DFT results

1. Rh_Ta defect 4.2 Å beneath the Si-terminated (10-12) surface of TaSi2: rev-vdW-DF2 (remark: this method missed its lab check on pure metals) E_sub (Rh replacing Ta, solid Rh and Ta as references) 0.91 eV
2. Ge substituting for Ta in amorphous Ta40W35Si25, unweighted average over sites: RPBE on r2SCAN geometries (remark: not checked against measurements; a learned potential made the glass; only 2 sites gave a value) substitution energy relative to bulk Ge and bulk Ta 1.29 eV
3. Zn-substituted tetragonal MoSi2(110) (one Mo site, 2.3 Å below the Mo/Si-terminated surface): RPBE on rescaled rev-vdW-DF2 geometries (remark: the same calculation in rev-vdW-DF2 missed its lab check on pure metals) E_sub (Zn replacing Mo, solid Zn and Mo as references) 3.38 eV, E_seg (vs. equivalent site 4.6 Å deep, negative when this site is preferred) -0.29 eV
4. Ir in place of one Ta atom in the top plane of the Ta(110) surface: BEEF-vdW on rescaled rev-vdW-DF2 geometries (remark: the same calculation in rev-vdW-DF2 missed its lab check on pure metals) E_sub (Ir replacing Ta, solid Ir and Ta as references) -1.73 eV, E_seg (vs. equivalent site 4.6 Å deep, negative when this site is preferred) 0.10 eV